Crystal & Space group & System & Functional & Remark & Result \\
\hline
LaTaN3 & Cm & - & DFT (r2SCAN) & signs depend on the cell's orientation & EO coefficient r11 8.88 pm/V; EO coefficient r21 7.30 pm/V; EO coefficient r31 6.45 pm/V; EO coefficient r62 4.98 pm/V; EO coefficient r53 2.44 pm/V; EO coefficient r51 1.36 pm/V \\
tetragonal bismuth oxyiodide & P4/nmm & temperature: 300 K & r2SCAN+rVV10 & - & median velocity of phonons carrying heat along the worst-conducting direction 1.0 km s⁻¹; median lifetime of heat-carrying phonons along the direction of lowest thermal conductivity 32 ps \\